Np2AcF11 in Ibam was studied in r²SCAN+U, where its Np 5f electron count per atom (filled states) equals 3.6, its occupied Np 5f band centre relative to the VBM equals -0.74 eV, its F 2p electron count per atom (filled states) equals 5.4 and its occupied F 2p band centre relative to the VBM equals -3.37 eV.
PaMnF6 in R-3 was studied in HSE06, where its theoretical lowest direct bandgap equals 3.57 eV.
BaCr(AsO4)2 in C2/m was studied in r²SCAN+U, where its main component Vzz of the EFG tensor at Ba equals -14.9 ×10²¹ V/m², its (Vxx − Vyy)/Vzz at the Ba site equals 0.12, its magnitude of CQ(Ba) equals 85.3 MHz, its highest zero-field quadrupole resonance frequency of the Ba nuclei equals 42.7 MHz, its main component Vzz of the EFG tensor at Cr equals -6.88 ×10²¹ V/m² and its (Vxx − Vyy)/Vzz at the Cr site equals 0.96.
iron(III) selenate (Fe2(SeO4)3) in P21/c was studied in r²SCAN+U shifted to the HSE06 gap, where its static refractive index n(0) equals 1.87, its ε∞ equals 3.49, its refractive index at 589 nm equals 1.92, its birefringence Δn at long wavelengths equals 0.004, its Δn at 589 nm equals 0.006 and its νd equals 20.